Simulation summary

Compound, System, Theory, Remark, Effective coordination number of O, Mean bond length of O [Å]
Na/Y co-substituted wurtzite ZnO with cation-site fractions of 4.17% Na and 4.17% Y, "cell and ions relaxed to zero stress, single Zn44Na2Y2O48 SQS cell", r²SCAN+rVV10, -, 3.9, 1.978
"vacancy-compensated antipolar Pbca-ZrO2 (3.12 cation% Al, 3.12 cation% Gd, 1.56% of O sites vacant)", "cell and ions relaxed to zero stress, single Zr30AlGdO63 SQS cell", r²SCAN+rVV10, -, 3.4, 2.136
Y-doped tetragonal (P42/nmc) Hf0.5Zr0.5O2 with Y on 6.25% of cation sites and compensating vacancies on 1.56% of O sites, "coherent with the (111) plane of the polar phase at -1% biaxial strain, in its own most stable orientation, one SQS supercell (Hf15Zr15Y2O63)", r²SCAN+rVV10, "the tetragonal cell is distorted, and is tetragonal only on average", 3.4, 2.150
"Pbcn-phase HfO2 with Lu and Nb substituting 12.5% and 12.5% of the cations, respectively", "cell and ions relaxed to zero stress, single Hf24Lu4Nb4O64 SQS cell", r²SCAN+rVV10, -, 2.8, 2.072
antipolar orthorhombic (Pbca) HfO2 with Ta on 3.12% of the cation sites and N on 1.56% of the anion sites, "stress-free, one quasi-random Hf31TaO63N cell", r²SCAN+rVV10, -, 3.4, 2.131
HfO2 in the monoclinic P21/c phase with cation-site fractions of 12.5% Gd and 6.25% Ti and a compensating O-site vacancy fraction of 3.12%, "cell and ions relaxed to zero stress, single Hf26Gd4Ti2O62 SQS cell", r²SCAN+rVV10, -, 3.3, 2.119
HfO2 with the monoclinic P21/c structure and dual cation substitution by Ga (12.5%) and Ta (12.5%), "cell and ions relaxed to zero stress, single Hf24Ga4Ta4O64 SQS cell", r²SCAN+rVV10, -, 3.3, 2.093
tetragonal polymorph of Hf0.25Zr0.75O2 (P42/nmc) with germanium replacing 6.25% of the host cations, "cell and ions relaxed to zero stress, single Zr23Hf7Ge2O64 SQS cell", r²SCAN+rVV10, -, 3.0, 2.101
planar-constrained layered hexagonal phase of GaN with 2.08% of the cations replaced by Be and 2.08% of the anions by O, "cell and ions relaxed to zero stress, single Ga47BeN47O SQS cell", r²SCAN+rVV10, -, 2.5, 1.825
"antipolar orthorhombic (Pbca) ZrO2 with Al on 3.12% of the cation sites, Y on 3.12% of the cation sites and compensating vacancies on 1.56% of the O sites", "stress-free, one quasi-random Zr30AlYO63 cell", r²SCAN+rVV10, -, 3.4, 2.136
tetragonal polymorph of Hf0.5Zr0.5O2 (P42/nmc) with cerium replacing 6.25% of the host cations, "cell and ions relaxed to zero stress, single Hf15Zr15Ce2O64 SQS cell", r²SCAN+rVV10, -, 3.3, 2.158
"vacancy-compensated antipolar Pbca-ZrO2 (6.25 cation% Al, 6.25 cation% Sc, 3.12% of O sites vacant)", "cell and ions relaxed to zero stress, single Zr28Al2Sc2O62 SQS cell", r²SCAN+rVV10, -, 3.3, 2.121